Simulation summary

crystal	space group	system	theory	remark	result
tetragonal MgNi₂Ga	P4/mmm	-	r2SCAN+rVV10	doubtful	energy relative to the Fm-3m order 16.87 meV/atom
PbSnTe2	P4/mmm	-2.25% biaxial strain in the (001) plane	r2SCAN meta-GGA	-	volume 32 Å³/atom